According to LAK on r2SCAN geometries, a Zn atom (bonded to 3 O at 1.89 to 1.93 Å) in amorphous In-Zn-O with In:Zn = 1:5 (sample 6, generated by quenching, no defect introduced) (remark: such values missed their lab check; a learned potential made the glass) has a C_Q (e²qQ/h) of ⁶⁷Zn of 51.9 MHz.
According to LAK on r2SCAN geometries, a Zn atom (bonded to 5 O; 4.00 Å from the defect) at an O vacancy holding one H (charge +1; as H on metal; the missing O was bonded to 1 In and 2 Ga; nearest metals Ga at 1.9 Å, Ga at 2.2 Å, In at 2.8 Å, In at 3.4 Å and In at 3.5 Å) in amorphous mixed oxide of indium, gallium and zinc in the atomic proportions 3:1:1 (remark: such values missed their lab check; a learned potential made the glass) has a C_Q (e²qQ/h) of ⁶⁷Zn of -18.2 MHz.
At the LAK on r2SCAN geometries level, a Zn atom (bonded to 5 O at 1.98 to 2.18 Å) in amorphous Ga-Zn-O with Ga:Zn = 1:1 (sample 6, generated by quenching, no defect introduced) (remark: such values missed their lab check; a learned potential made the glass; the sign means little, as η is near 1) shows a C_Q (e²qQ/h) of ⁶⁷Zn of -20.2 MHz.
At the r2SCAN with semicore states level, a Zn atom (bonded to 5 O at 1.89 to 2.41 Å) in amorphous mixed oxide of indium, gallium and zinc in the atomic proportions 2:1:3 (sample 4, generated by quenching, no defect introduced) (remark: such values missed their lab check; a learned potential made the glass) shows a C_Q (e²qQ/h) of ⁶⁷Zn of -23.7 MHz.
According to HSE06 on r2SCAN geometries, a Zn atom (bonded to 4 O; 3.47 Å from the defect) at interstitial H (charge +1; as a hydroxyl; nearest metals Ga at 2.5 Å, Zn at 2.6 Å, Zn at 2.9 Å, Zn at 2.9 Å and Zn at 3.0 Å) in amorphous Ga-Zn oxide (Ga:Zn = 1:5) (remark: such values missed their lab check; a learned potential made the glass) has a C_Q (e²qQ/h) of ⁶⁷Zn of 22.5 MHz.
According to LAK on r2SCAN geometries, a Zn atom (neighbours O at 1.90, 1.92, 2.04 and 2.20 Å; nearest metal Zn at 2.90 Å; 3.39 Å from the defect) at an O vacancy (charge +2; the missing O was bonded to 1 In, 2 Ga and 1 Zn; nearest metals Ga at 2.1 Å, Ga at 2.3 Å, In at 2.7 Å, Ga at 3.0 Å and Zn at 3.0 Å) in amorphous In-Ga-Zn oxide (In:Ga:Zn = 2:1:1) (remark: such values missed their lab check; a learned potential made the glass; includes a lasting rearrangement of the glass) has a C_Q (e²qQ/h) of ⁶⁷Zn of -36.5 MHz and a η (EFG) of 0.34.
According to r2SCAN with semicore states, a Zn atom (bonded to 4 O at 1.93 to 2.02 Å) in amorphous mixed oxide of indium, gallium and zinc in the atomic proportions 1:3:6 (sample 8, generated by quenching, no defect introduced) (remark: such values missed their lab check; a learned potential made the glass) has a C_Q (e²qQ/h) of ⁶⁷Zn of 14.9 MHz.
According to LAK on r2SCAN geometries, a Zn atom (bonded to 4 O at 1.90 to 2.08 Å) in amorphous Ga-Zn oxide (Ga:Zn = 1:2) (defect-free, quenched sample 7) (remark: such values missed their lab check; a learned potential made the glass; the sign means little, as η is near 1) has a C_Q (e²qQ/h) of ⁶⁷Zn of -15.8 MHz.